DFT results

C14 YOs2 (P63/mmc); LAK (remark: not checked against measurements; the lattice has imaginary phonons at 295 K in one or more functionals); product ρλ of resistivity and mean free path (constant mean free path, along a): 12.7 ×10⁻¹⁶ Ω m²; product ρλ of resistivity and mean free path (constant mean free path, along c): 8.03 ×10⁻¹⁶ Ω m²; product ρλ of resistivity and mean free path (constant mean free path, averaged over directions): 10.6 ×10⁻¹⁶ Ω m²